Calculations on TaRu4Al3 [No. 229] (compare: mixture) with LDA against the same mixture relaxed again yield an energy in LDA above the mixture of its competing phases of 19 meV per atom.

With LDA against the same mixture relaxed again, we obtain for YCuO3 [No. 57] (compare: mixture) an energy in LDA above the mixture of its competing phases of 9 meV per atom.

With LDA against the same mixture relaxed again, we obtain for Ti9C4 [No. 157] (compare: mixture) an energy in LDA above the mixture of its competing phases of 68 meV per atom.

With LDA against the same mixture relaxed again, we obtain for Ti6SnN3 [No. 63] (compare: mixture) an energy in LDA above the mixture of its competing phases of 34 meV per atom.